DFT results

When the (100) surface of HfNb₂Mo₈ (space group C2/m) (7.8 Å film) is calculated with HSE (remark: doubtful: it includes the strain energy of another functional's geometry), the surface energy is 3.36 J m⁻².

When the (10-10) surface of La3CoGa3Sn2 (space group P-62m) (12.8 Å film) is calculated with GGA-PBEsol, the surface energy is 0.84 J m⁻².

We ran r²SCAN on the (101̄0) surface of Zr₃Ni₄Si₂ (space group P6̄2m) (10.9 Å film) and found that its surface energy is 2.27 J m⁻².

We ran PBEsol+D3(BJ) on the (001) surface of orthorhombic potassium cyanide (space group Pmmn) (21.1 Å film) (remark: doubtful: it includes the strain energy of another functional's geometry) and found that its surface energy is 0.39 J m⁻².

We ran r²SCAN on the (100) surface of CaZnGa₃ (space group I4̄m2) (8.3 Å film) and found that its surface energy is 0.96 J m⁻².

When the (100) surface of Cs₂GeCl₅Br (space group I4mm) (11.0 Å film) is calculated with r2SCAN+SOC (remark: doubtful: it includes the strain energy of another functional's geometry), the surface energy is 0.12 J m⁻².

We ran GGA-PBEsol on the (100) surface of MnRu₃ (space group Pmmn) (8.3 Å film) and found that its surface energy is 2.89 J m⁻².

When the (112̄0) surface of CaCu₂S₂ (space group P3̄m1) (15.4 Å film) is calculated with WC (remark: doubtful: it includes the strain energy of another functional's geometry), the surface energy is 0.65 J m⁻².